DFT results

formula	symmetry	case	functional	remark	result
diopside-type CaMgGe2O6	-	vacancy on the germanium sublattice (V(Ge))	r²SCAN with HSE06 band edges	-	unpaired electron number in the q = -4 state 0.00
TlErS2(0001) surface	#166	outermost layer a half-occupied layer of Tl, subsurface S	r²SCAN+rVV10	4f levels left out	average surface stress (f_xx + f_yy)/2 (positive in tension) 0.3 N/m
BiGaTeO6	#149	gallium-on-bismuth antisite (Ga(Bi))	r²SCAN with HSE06 band edges	-	E(-/0) - E_VBM 2.74 eV; E_CBM - E(-/0) 0.85 eV
Hf2TiS6	#12	chlorine on the sulfur site (Cl(S)), Wyckoff site 4i, x = 0.37, y = 0, z = 0.98	DFT-HSE06	further charges may be stable	E(0/+) - E_VBM 0.93 eV; E_CBM - E(0/+) 0.37 eV
ZnInAsTe	#160	vacancy on the tellurium sublattice (V(Te)), in the growth limit that most favours this defect	r²SCAN+rVV10 with HSE06 band edges	further charges may be stable	midgap formation energy 1.91 eV
Co3Ni8	C2/m	(31-2) surface, ending in Co3Ni8 over Co3Ni8	DFT-r2SCAN	-	sphere-integrated magnetic moment of the topmost cobalt atoms 2.05 μB; sphere-integrated magnetic moment of the topmost nickel atoms 0.83 μB
CoB2O4 (cobalt metaborate)	#15	(100) surface, outermost layer B, subsurface 2 O, from the bulk band edges	DFT-HSE06	-	conduction band minimum below the vacuum level 2.70 eV
perovskite calcium tin oxide	-	vanadium on the tin site, in the growth limit that most favours this defect	r²SCAN with HSE06 band edges	-	defect formation energy ΔH_D,q (q = +2, E_F = E_V) -1.84 eV; defect formation energy ΔH_D,q (q = +1, E_F = E_V) -2.15 eV; defect formation energy ΔH_D,q (q = 0, E_F = E_V) 0.62 eV; defect formation energy ΔH_D,q (q = -1, E_F = E_V) 4.26 eV
Sn2(BF4)F3	#62	-	r²SCAN+rVV10	-	E_hull 0.0 meV atom⁻¹; atomization energy per atom 4.68 eV/atom; density ρ 4.15 g/cm³; SOC-corrected formation energy -2.726 eV/atom
AlCr4Se8(100) surface	#216	outermost layer 2 Se, subsurface Cr2Se2	DFT-r2SCAN	-	sphere-integrated magnetic moment of the topmost chromium atoms 2.80 μB
Rh2O3(II)-type gallia	-	aluminum on the gallium site (Al(Ga))	r²SCAN with HSE06 band edges	-	emission linewidth at 300 K for electron capture by the +1 charge state 0.77 eV
LaRh3B2(10-11) surface	#191	outermost layer a half-occupied layer of Rh, subsurface B	DFT-r2SCAN	-	average surface stress (f_xx + f_yy)/2 (positive in tension) -0.2 N/m
β-magnesium molybdate	#12	vacancy on the magnesium sublattice (V(Mg)), 4g site at (0, 0.18, 0)	r²SCAN with HSE06 band edges	further charges may be stable	E(2+/3+) - E_VBM 0.55 eV; E_CBM - E(2+/3+) 4.64 eV; E(0/2+) - E_VBM 1.15 eV; E_CBM - E(0/2+) 4.04 eV; E(2-/-) - E_VBM 2.03 eV; E_CBM - E(2-/-) 3.16 eV
TaPt3(100) surface	#59	outermost layer TaPt3, subsurface TaPt3	DFT-r2SCAN	-	E_vac − E_F 5.08 eV
rhombohedral yttrium oxide fluoride	#166	platinum interstitial migration, q=0	DFT-r2SCAN	-	barrier to migration along the (0 0 1) plane 1.50 eV; three-dimensional diffusion barrier (upper limit) 1.94 eV
ilmenite-type magnesium metatitanate(10-14) surface	-	outermost layer O, subsurface 2 O, from the bulk band edges	DFT-r2SCAN	-	E_vac − E_VBM 7.64 eV
magnesite (magnesium carbonate)	-	lithium in an interstitial position (Li(i)), in the growth limit that most favours this defect	r²SCAN with HSE06 band edges	further charges may be stable	midgap formation energy 2.08 eV
Sc4SbS3(10-11) surface	#194	outermost layer Sb (out of ScSb), subsurface Sc, Sc, S, ScS, Sb (out of ScSb), S, Sc (out of ScSb) and Sc and, on the other side, outermost layer Sb (out of ScSb), subsurface Sc (out of ScSb), Sc, Sc, S, S, ScS, ScSb, S, Sc (out of ScSb) and Sc	DFT-r2SCAN	-	γ_avg 0.96 J m⁻²; average tensile surface stress (τ_11 + τ_22)/2 1.7 N/m
Y2TeSe2	#71	self-trapped hole	r²SCAN+rVV10	-	polaron self-trapping energy 0.01 eV; level energy relative to the VBM (E − E_VBM) 0.40 eV; structural distortion energy ΔE_dist 0.39 eV; hopping barrier 0.01 eV
SrPdSi(111) surface	#198	outermost layer Si, subsurface 3 Pd	DFT-r2SCAN	-	E_vac − E_F 3.80 eV
trigonal hafnium molybdate	#163	-	r²SCAN+rVV10 with HSE06 band edges	-	depth of the n-type pinning level below E_C 0.45 eV
Y2AlSi2	Immm	(011) surface, ending in YSi over Al	DFT-r2SCAN	-	outward shift δz of outer Si atoms with respect to mid-slab 0.02 Å; outward shift δz of outer Y atoms with respect to mid-slab 0.01 Å
NbNiP	#62	dilute Mn solute	DFT-r2SCAN	it replaces Nb; with a chemical potential of -1.64 eV for the replaced atom	solution enthalpy referenced to the pure solute element -0.52 eV
BiNbO4	Cmc21	(110) surface, ending in O over Bi, O and O, from the bulk band edges	DFT-r2SCAN	-	conduction band minimum below the vacuum level 3.78 eV